First-principles data

Calculations on the recoil ejection of Se from the surface of single-layer WSe2 (kick 25° from the outward normal at a random open azimuth to the Se atom, which has 3 Se-W bonds to the surface and is outermost, 1.51 nm² cell at 0 K, one trajectory after a recoil of 6.472 eV) with r2SCAN molecular dynamics yield a peak magnitude of the restoring force acting on the Se recoil of 3.73 eV/Å, an upward displacement of the Se atom at maximum force of 0.67 Å, a polar emission angle as the Se comes clear of the surface of 32 deg, a kinetic energy of the outgoing selenium atom transverse to the surface normal as it comes free of 0.12 eV, a kinetic energy Ek of the slab as the selenium atom comes free of the surface of 0.51 eV and a largest substrate-atom displacement u_max at the instant the emitted Se gets clear of 0.18 Å.